First-principles data

amorphous phase of InGaZnO4 (270 K/ps quench), O atom (bonded to 3 Ga and 1 Zn; to 2 Ga and 1 Zn without the defect; 2.50 Å from the defect) at an O vacancy holding two H (charge 0; as two H on metals; the missing O was bonded to 2 In and 2 Ga; nearest metals Ga at 1.8 Å, In at 2.1 Å, Ga at 2.4 Å, In at 2.5 Å and In at 3.6 Å) by LAK on r²SCAN geometries (remark: such values missed their lab check; a learned potential made the glass) -> nuclear quadrupole coupling constant C_Q of ¹⁷O 3.54 MHz
*CH3C(C)CHC(CH3)CHO → *CH3C(C)CC(CH3)CHO + *H over Ru(10-11) by optB88-vdW//rev-vdW-DF2 (remark: the same calculation in rev-vdW-DF2 missed its lab check) -> E_TS − E_IS, with the adsorbed reactant as initial state 0.74 eV
α-quartz O2Si, H dopant on an O site (H_O) by HSE06 (remark: the host's gap may be too narrow; this method missed its lab check) -> ε(+/0) − E_v 4.98 eV, E_c − ε(+/0) 2.84 eV, ε(0/−) − E_v 5.26 eV, E_c − ε(0/−) 2.56 eV
HCl/Si(100) at a coverage of 1.7 HCl per nm², starting from the clean p(2×2) buckled-dimer surface, 1.18 nm² cell by r²SCAN+rVV10 -> mean Bader charge of added H bonded to 1 Si -0.66 e, d_H-Si (avg.), added H bound to 1 Si 1.490 Å
acetylacetone (enol) adsorbed on fluorinated monoclinic HfO2(001), with 7.6 bridging F per nm², coverage 0.95 per nm², intact by r²SCAN+rVV10 (remark: not checked against measurements; one of several forms of this termination; the surface is metastable, as it has a lower form) -> adsorption energy (negative if bound) -1.58 eV
elementary step cyclo-C6* → open-chain C6* over Mo(110), chain-C6: a chain of bare carbon atoms, ring-C6: a ring of bare carbon atoms by rev-vdW-DF2 (remark: not checked against measurements) -> ΔE of reaction with adsorbates at infinite separation -1.12 eV
aqueous-phase scission of the silicon–nitrogen bond in Si(OH)3-NHCH3 (a molecular model for SiCN) by the F⁻ ion, 3 further explicit waters, etchant at 1 mol/L, associative path by B3LYP-D4/C-PCM (remark: this method missed its lab check; ωB97M-V's Si-N barriers are far below those from measured etch rates) -> Gibbs free energy increase at 25 °C between the two points that define the ωB97M-V barrier 51.1 kJ/mol
gas-phase dissociative ionization e⁻ + AlBr3(NCMe) → AlBr3 + MeCN⁺ + 2 e⁻, NCMe: acetonitrile by PBE0-D3(BJ)//ωB97X-D3(BJ) (remark: not checked against measurements) -> reaction threshold energy from thermochemistry at 0 K 13.00 eV